CdPb3Sn2Se4Te2 [C2] by PET-OMat-S (machine-learned potential) => volume per atom 30.0 Å³/atom
Sc2SSe2 [C2/m, no. 12] by LDA => volume per atom 21.4 Å³/atom
Ge4SnSSe4 [R3m] by PBEsol (remark: doubtful: it relaxed to a cell whose proportions differ from the given one's by over 8%) => volume per atom 22.3 Å³/atom
AlSiTe3 [P-31m, no. 162] by LDA => volume per atom 27.8 Å³/atom
CsMgBeCl5 [P1] by HSE06 => volume per atom 30.8 Å³/atom
Au3ZnAl2 [P4/mmm] by LDA => volume per atom 15.4 Å³/atom
CaPd7 [Fm-3m, no. 225] by HSE12 => volume per atom 15.8 Å³/atom
Ge3P4 [P-43m] by PET-OMAD-S (machine-learned potential) => volume per atom 19.7 Å³/atom